Simulation summary

α-cristobalite SiO₂(101) with 4.9 single Si-OH groups per nm², reaction O-Mo(NtBu)2(NMe2)* → O-Mo(NtBu)(NMe2)(NH)* + Me2C=CH2 (alkene elimination; following O-H* + Mo(NtBu)2(NMe2)2 → O-Mo(NtBu)2(NMe2)* + HNMe2; the grafted Mo is bonded to one O of the surface), surface cell area 1.63 nm² by r2SCAN+rVV10 → d(O-H) of the new bond, product 0.96 Å, d(N-H) of the new bond, product 1.03 Å